DFT results

WOBr2 on W(110) by rev-vdW-DF2 (remark: this method missed its lab check on binding energies; some starts fell apart, so it may be short-lived) => ΔG of adsorption at 200 °C and a pressure of 10 Pa, harmonic adsorbate model -3.85 eV, ΔG of adsorption at 300 °C and a pressure of 10 Pa, harmonic adsorbate model -3.55 eV, ΔG of adsorption at 400 °C and a pressure of 10 Pa, harmonic adsorbate model -3.25 eV
Ni(PF3)3(ads) → Ni(PF3)2(ads) + PF3(ads) on NiSi2(111) with Si termination by optB88-vdW//rev-vdW-DF2 (remark: the same calculation in rev-vdW-DF2 missed its lab check; the saddle has no imaginary mode on a rigid slab) => energy barrier for the surface reaction from the adsorbed initial state 0.11 eV
fluorine substituting for oxygen in amorphous indium zinc oxide with In:Zn = 5:1, q = +1, fluoride, d(F–Zn) = 2.06 Å, d(F–In) = 2.23 Å, 2.39 Å by r2SCAN meta-GGA (remark: a learned potential made the glass) => ω_max of the defect (harmonic, host fixed) 314 1/cm, Bader charge q_Bader of that F -0.80 e
adsorbed AlH2 on Al/Rh-terminated RhAl(110) by r²SCAN+rVV10//rev-vdW-DF2 (remark: the same calculation in rev-vdW-DF2 missed its lab check) => formation energy from bulk Al and gaseous H2 -1.67 eV
gas-phase reaction AsH3 → AsH + H2 by CCSD(T)//PBE0-D3(BJ) (remark: not checked against measurements) => reaction enthalpy at 298 K 162.2 kJ/mol
amorphous In-Ga-Zn-O (In:Ga:Zn = 2:1:2), In atom (bonded to 5 O; to 6 O without the defect; 3.65 Å from the defect) at interstitial H (charge -1; as a hydroxyl; nearest metals Zn at 2.6 Å, In at 2.7 Å, In at 2.7 Å, In at 2.8 Å and Zn at 3.0 Å) by r2SCAN meta-GGA (remark: not checked against measurements; a learned potential made the glass; metals trap two of the electrons, and in HSE06 such forms are almost never as stable as charge +1; includes a lasting rearrangement of the glass; without the cell's charged background, about 0.2 eV higher per unit of positive charge; with the core hole its sign may differ) => In 1s binding energy shift in the initial-state approximation, relative to the In mean in the pristine film 0.01 eV, initial-state ΔBE(In 1s) vs. the same atom without the defect 0.14 eV
Mo(110) with its terrace covered by 0.9 Cl per nm², etch step *MoOCl3 + *Cl → MoOCl4(g) (the Mo is an adatom, and takes Cl from the terrace), 1.12 nm² slab cell by r²SCAN+rVV10 => ΔZPE for the step to the separated products 0.01 eV
gas-phase dissociative ionization e⁻ + SiHMe3 → SiMe3 + H⁺ + 2 e⁻ by PBE0-D3(BJ)//ωB97X-D3(BJ) (remark: not checked against measurements) => 0 K thermochemical limit for the reaction 17.43 eV
gas-phase reaction CoCp(CO)2 + Si(OH)4 → Co(OSi(OH)3)(CO)2 + CpH, second reactant: a molecular model of a silanol, in a model with no Si-H; surface modeled: silica by r²SCAN-D4//ωB97X-D3(BJ) (remark: not checked against measurements; the saddle lies below the separated products; part of the path wasn't followed, so the barrier may be higher) => enthalpy of the singlet transition state relative to the separated reactants at 298 K 130.3 kJ/mol
gaseous Bi(vinyl)3, name: trivinylbismuth by PBE0-D3(BJ)//ωB97X-D3(BJ) (remark: not checked against measurements) => vertical IE 8.30 eV, adiabatic ionisation energy 7.84 eV
Al0.5Ga0.5N grown pseudomorphically on GaN(0001), N atom (bonded to 2 Al at 1.91 Å and 2 Ga at 1.96 to 1.97 Å; 6.1 Å into the Al0.5Ga0.5N from the interface at the Ga face (0001) of GaN) in a stack by PBEsol ΔSCF on HSE06 geometries (remark: atoms' shifts narrowly missed their lab check; one small model of the interface; the alloy is an ordered stand-in; includes this model's interface dipole) => N 1s chemical shift from the average binding energy in the bulk-like region of the GaN -0.09 eV, initial-state N 1s CLS (vs. GaN interior average) -0.35 eV, final-state (relaxation) component of the N 1s chemical shift referenced to the mean peak position inside the GaN 0.26 eV
splitting of AsH2(SH)⁺ in vacuum into neutral AsH2 and the SH cation by ωB97M-V//ωB97X-D3(BJ) (remark: not checked against measurements) => reaction energy for dissociation at 0 K 3.80 eV